When a Zn atom (neighbours O at 1.90, 1.91 and 2.00 Å; nearest metal Zn at 3.03 Å; 2.76 Å from the defect) at an O vacancy (charge +2; the missing O was bonded to 3 In and 1 Zn; nearest metals In at 2.3 Å, In at 2.4 Å, In at 2.7 Å, Zn at 2.8 Å and Zn at 3.2 Å) in amorphous indium zinc oxide with an atomic In:Zn ratio of 1:5 is calculated with LAK ΔSCF on r2SCAN geometries (remark: not checked against measurements; a learned potential made the glass; without the cell's charged background, about 0.2 eV higher per unit of positive charge), the ΔE$_B$(Zn 2p) with respect to the pristine-film Zn average is 0.99 eV.